crystal; symmetry; case; method; remark; highest optical phonon frequency at Γ [cm⁻¹]
Sc₂CrFeO₆ (scandium chromium iron oxide); R3, no. 146; -; PET-OMat-S (machine-learned potential); without LO-TO splitting; 623
SnSiO₄; Cmmm, no. 65; +0.8% biaxial strain in the (100) plane; DFT (PBE); without LO-TO splitting; 788
HfWCoSi₂ (hafnium tungsten cobalt silicide); I-4m2, no. 119; -; PET-OMat-S (machine-learned potential); without LO-TO splitting; 517
In₃AlP₂Sb₂; Amm2, no. 38; -; r2SCAN meta-GGA; without LO-TO splitting; 353